Calculated properties

We ran HSE06 on HfSc2Au in P4/mmm, #123 and found that its DOS within ~0.4 eV of EF is 0.794 states/eV per atom. We ran HSE12 on 3R-NbSe2 and found that its DOS within ~0.4 eV of EF is 0.577 states/eV per atom. We ran LDA on RuAl2 in Pnma, #62 and found that its DOS within ~0.4 eV of EF is 0.390 states/eV per atom. We ran LDA on VPd2 in Immm, #71 and found that its DOS within ~0.4 eV of EF is 0.836 states/eV per atom. We ran r2SCAN on MoTeSeF in P2/m, #10 (periodic 1/1 multilayer) (remark: doubtful: the cells may differ in a second way, such as a distortion that only some of them made, so their differences needn't come from the stated change) and found that its DOS within ~0.4 eV of EF is 0.406 states/eV per atom. When Pt2B in P4/mmm is calculated with LDA, the DOS within ~0.4 eV of EF is 0.292 states/eV per atom. We ran PBEsol on YZn2Ga2 in P4/nmm, #129 and found that its DOS within ~0.4 eV of EF is 0.252 states/eV per atom. We ran HSE06 on Sc4Ir2CoNi in R-3m, #166 (periodic 2/2 multilayer) and found that its DOS within ~0.4 eV of EF is 0.378 states/eV per atom. When CsKAgF5 in Pmm2, #25 (periodic 2/2 multilayer) is calculated with PBEsol, the DOS within ~0.4 eV of EF is 0.440 states/eV per atom. When SrMg2Cu in Cmcm, #63 is calculated with PBEsol, the DOS within ~0.4 eV of EF is 0.545 states/eV per atom. We ran r2SCAN on Ti2RuIr in Fm-3m and found that its DOS within ~0.4 eV of EF is 1.142 states/eV per atom. When A15 V3Ga in Pm-3n, #223 is calculated with PBEsol, the DOS within ~0.4 eV of EF is 1.457 states/eV per atom, the spin polarization near the Fermi level is -4.24 % and the highest spin magnetic moment among all atomic sites is 0.155 μB. When TiTaRe2Mo2 in Imm2 (1 + 1 superlattice) is calculated with r²SCAN+rVV10, the DOS within ~0.4 eV of EF is 0.998 states/eV per atom. We ran BLYP on ordered Zr0.5Ti0.5Co2 in F-43m, #216 and found that its DOS within ~0.4 eV of EF is 1.313 states/eV per atom. When VMoGe4 in Cmmm, #65 (periodic 1/1 multilayer) is calculated with optPBE-vdW, the DOS within ~0.4 eV of EF is 0.422 states/eV per atom. We ran BEEF-vdW on VGeO2 in R-3m, #166 and found that its DOS within ~0.4 eV of EF is 0.655 states/eV per atom, its spin polarization near the Fermi level is 81.61 % and its highest spin magnetic moment among all atomic sites is 1.668 μB. When BaCoRhAs2 in I-4m2, #119 is calculated with AM05, the DOS within ~0.4 eV of EF is 0.787 states/eV per atom. When CrWB8 in Pmn2_1, #31 (periodic 2/2 multilayer) is calculated with rMGGAC, the DOS within ~0.4 eV of EF is 0.117 states/eV per atom. We ran LDA on ZrTa3Sn2 in Fmm2 and found that its DOS within ~0.4 eV of EF is 0.705 states/eV per atom. When D022 NbPd3 in I4/mmm is calculated with PBEsol, the DOS within ~0.4 eV of EF is 0.499 states/eV per atom. We ran LDA on CoNiFeCu in Pmm2, #25 (periodic 1/1 multilayer) and found that its DOS within ~0.4 eV of EF is 0.951 states/eV per atom, its spin polarization near the Fermi level is -42.80 % and its highest spin magnetic moment among all atomic sites is 2.458 μB. When MnCuCo4Sn2 in P4/mmm (2 + 2 superlattice) is calculated with r2SCAN (remark: doubtful: it relaxed to a cell whose proportions differ from the given one's by over 8%), the DOS within ~0.4 eV of EF is 0.627 states/eV per atom, the spin polarization near the Fermi level is -30.35 % and the highest spin magnetic moment among all atomic sites is 3.529 μB. When ZrTaV2Ge2 in P4mm is calculated with HSE06, the DOS within ~0.4 eV of EF is 0.308 states/eV per atom. We ran WC on BaSrMg6Ag4 in Pmmm, #47 (periodic 1/1 multilayer) and found that its DOS within ~0.4 eV of EF is 0.544 states/eV per atom.